Simulation summary

Q: What does HISS give for the (001) facet of MoRh2 [Pnma] (film 12.3 angstroms in thickness)?
A: The work function is 4.29 eV.

Task: estimate the DFT (PBEsol) result for the (110) facet of TiTa2 [I4/mmm] (film 7.0 angstroms in thickness).
Answer: work function 4.85 eV

Task: estimate the hybrid DFT (HSE06) result for the (10-10) surface of Sc2SiTe [R-3m] (5.7 Å film).
Answer: work function 3.28 eV

Task: estimate the DFT (r2SCAN) result for the (110) facet of SnHgS2 [P-1] (film 9.2 angstroms in thickness).
Answer: work function 4.84 eV

Q: What does DFT (r2SCAN) give for the (11-20) surface of Ti4NiGaN2 [P-6m2] (7.4 Å film)?
A: The work function is 3.22 eV.

Task: estimate the HSEsol result for the (100) facet of HfPtNiZn [I-4m2] (film 7.9 angstroms in thickness).
Answer: work function 4.38 eV

Q: What does DFT (r2SCAN) give for the (001) facet of MnSi2 [I4/mmm] (film 3.7 angstroms in thickness)?
A: The work function is 4.76 eV.

Task: estimate the DFT (r2SCAN) result for the (101) facet of V4WIr5 [P4/mmm] (film 10.8 angstroms in thickness).
Answer: work function 4.43 eV

Task: estimate the DFT (PBEsol) result for the (110) facet of Ca2ZnGa6 [C2/m] (film 5.0 angstroms in thickness).
Answer: work function 2.85 eV

Q: What does hybrid DFT (HSE06) give for the (010) surface of Au4Sn2Bi3 [C2/m] (4.2 Å film)?
A: The work function is 4.52 eV.

Task: estimate the hybrid DFT (HSE06) result for the (110) facet of MoGeSi [P4/mmm] (film 4.6 angstroms in thickness).
Answer: work function 4.47 eV

Task: estimate the MVS result for the (100) facet of NbRh2Zn [I4/mmm] (film 6.1 angstroms in thickness).
Answer: work function 4.44 eV

Task: estimate the r2SCAN+D3(BJ)-ATM result for the (010) surface of BaCaSi [Pnma] (5.0 Å film).
Answer: work function 1.96 eV

Q: What does DFT (PBEsol) give for the (11-20) facet of RhPt3 [R-3m] (film 4.1 angstroms in thickness)?
A: The work function is 5.26 eV.

Task: estimate the hybrid DFT (HSE06) result for the (110) facet of Ti3CuZn2 [P4/mmm] (film 3.9 angstroms in thickness).
Answer: work function 3.74 eV

Task: estimate the MS0 result for the (11-20) surface of GaAl5 [P-6m2] (4.3 Å film) (remark: doubtful).
Answer: work function 4.22 eV